Computed values

At the DD-PBE0 on HSE06 geometries level, O_i-Al_Ga in InGaZnO4 (indium gallium zinc oxide) (P2/m) (Ga and Zn ordered in rows, charge +1, spin 1/2, about Cs symmetry, nucleus: In with 6 O at 2.09 to 2.27 Å, 3.01 Å from the atom with the most spin, mean of 2 alike) shows a quadrupolar coupling constant CQ of ¹¹⁵In of 187 MHz and a spin density integrated over the atom's Voronoi cell of 0.004 electrons.
According to HSE06, Fe_In in bixbyite indium sesquioxide (Ia-3) (charge 0, spin 5/2, on the In site with 6 O at a mean 2.19 Å, about C2 symmetry, nucleus: In with 6 O at 2.13 to 2.24 Å, 3.82 Å from the atom with the most spin, mean of 2 alike) has a quadrupolar coupling constant CQ of ¹¹⁵In of 145 MHz, a nuclear quadrupole coupling asymmetry η of 0.74, a spin density integrated over the atom's Voronoi cell of 0.002 electrons, a Np↑ − Np↓ in the atom's PAW sphere of 0.001 electrons and a d-orbital spin population in the atom's PAW sphere of 0.001 electrons.